First-principles data

We ran r2SCAN+rVV10 on C7H10F6O4 (space group #15) and found that its nearest neighbours (H–O) is 0.98 Å, its nearest neighbours (C–H) is 1.09 Å, its nearest neighbours (C–F) is 1.34 Å and its nearest neighbours (C–O) is 1.39 Å.
When TlInCl3 (space group P-3) is calculated with r2SCAN+rVV10, the nearest neighbours (In–Cl) is 2.46 Å and the nearest neighbours (Tl–Cl) is 3.15 Å.
We ran r²SCAN on MoCr2Ga (space group #40) and found that its nearest neighbours (Cr–Cr) is 2.39 Å, its nearest neighbours (Mo–Cr) is 2.40 Å and its nearest neighbours (Cr–Ga) is 2.65 Å.
When Fr2Pb(NO3)2Cl2 (space group #141) is calculated with r²SCAN, the nearest neighbours (N–O) is 1.24 Å, the nearest neighbours (Pb–O) is 2.77 Å, the nearest neighbours (Pb–Cl) is 2.90 Å and the nearest neighbours (Fr–O) is 3.23 Å.
We ran r2SCAN+U+rVV10 on CoOCl2 (space group Immm) and found that its nearest neighbours (Co–O) is 1.76 Å and its nearest neighbours (Co–Cl) is 2.39 Å.
We ran r²SCAN on Pd6Pt2Ge (space group #2) and found that its nearest neighbours (Pd–Ge) is 2.64 Å, its nearest neighbours (Pt–Ge) is 2.64 Å and its nearest neighbours (Pd–Pt) is 2.71 Å.
We ran r²SCAN on Y2CuSn (space group #11) and found that its nearest neighbours (Cu–Sn) is 2.75 Å and its nearest neighbours (Y–Cu) is 2.97 Å.
We ran r²SCAN on CaPd4Bi (space group #216) and found that its nearest neighbours (Pd–Pd) is 2.70 Å, its nearest neighbours (Ca–Pd) is 3.17 Å and its nearest neighbours (Pd–Bi) is 3.17 Å.
We ran r²SCAN on Ca2ZnRhO6 (space group P21/c) and found that its nearest neighbours (Rh–O) is 1.93 Å, its nearest neighbours (Zn–O) is 2.03 Å and its nearest neighbours (Ca–O) is 2.31 Å.
When TiPd2Pt (space group P4/mmm) is calculated with r²SCAN, the nearest neighbours (Pd–Pd) is 2.74 Å and the nearest neighbours (Ti–Pt) is 2.74 Å.
When VFePd6 (space group #123) is calculated with r²SCAN, the nearest neighbours (Fe–Pd) is 2.73 Å, the nearest neighbours (Pd–Pd) is 2.73 Å and the nearest neighbours (V–Pd) is 2.73 Å.
We ran r2SCAN+rVV10 on La4GeSiSe2 (space group Imma) and found that its nearest neighbours (La–Si) is 3.05 Å, its nearest neighbours (La–Ge) is 3.06 Å and its nearest neighbours (La–Se) is 3.14 Å.
When Sc6PS2 (space group #12) is calculated with r²SCAN, the nearest neighbours (Sc–S) is 2.55 Å and the nearest neighbours (Sc–P) is 2.56 Å.
We ran r²SCAN on Ni8ZnSi2 (space group #71) and found that its nearest neighbours (Ni–Si) is 2.31 Å, its nearest neighbours (Ni–Ni) is 2.42 Å and its nearest neighbours (Ni–Zn) is 2.43 Å.
When Sr8Fe8O23 (space group #139) is calculated with r2SCAN+U, the nearest neighbours (Fe–O) is 1.86 Å and the nearest neighbours (Sr–O) is 2.61 Å.
When BaAu2GaSn (space group P4/nmm) is calculated with r²SCAN, the nearest neighbours (Au–Ga) is 2.60 Å, the nearest neighbours (Au–Sn) is 2.88 Å and the nearest neighbours (Ba–Au) is 3.51 Å.
When Zn3Ta14S24 (space group P1) is calculated with r²SCAN, the nearest neighbours (Zn–S) is 2.23 Å and the nearest neighbours (Ta–S) is 2.43 Å.
We ran r²SCAN on Sc2TaPd9 (space group #123) and found that its nearest neighbours (Pd–Pd) is 2.74 Å, its nearest neighbours (Ta–Pd) is 2.74 Å and its nearest neighbours (Sc–Pd) is 2.76 Å.
When Rh2AuAl (space group #123) is calculated with r²SCAN, the nearest neighbours (Rh–Al) is 2.53 Å and the nearest neighbours (Rh–Au) is 2.84 Å.
We ran r²SCAN on NiRu3As6P2 (space group P2/m) and found that its nearest neighbours (Ru–P) is 2.37 Å, its nearest neighbours (Ni–As) is 2.38 Å, its nearest neighbours (As–P) is 2.40 Å and its nearest neighbours (As–As) is 2.42 Å.
We ran r²SCAN on YPdSn3 (space group #65) and found that its nearest neighbours (Pd–Sn) is 2.53 Å and its nearest neighbours (Y–Sn) is 3.41 Å.
We ran r2SCAN+rVV10 on C10H4Cl8N2Zn (space group #102) and found that its nearest neighbours (C–H) is 1.08 Å, its nearest neighbours (C–N) is 1.34 Å, its nearest neighbours (C–C) is 1.39 Å, its nearest neighbours (C–Cl) is 1.70 Å, its nearest neighbours (Zn–N) is 2.06 Å and its nearest neighbours (Zn–Cl) is 2.20 Å.
We ran r²SCAN on Ti2Ni3 (space group #63) and found that its nearest neighbours (Ti–Ni) is 2.42 Å.
We ran r2SCAN+rVV10 on Rb2BaCd2Se4 (space group C2/m) and found that its nearest neighbours (Cd–Se) is 2.58 Å, its nearest neighbours (Ba–Se) is 3.21 Å and its nearest neighbours (Rb–Se) is 3.54 Å.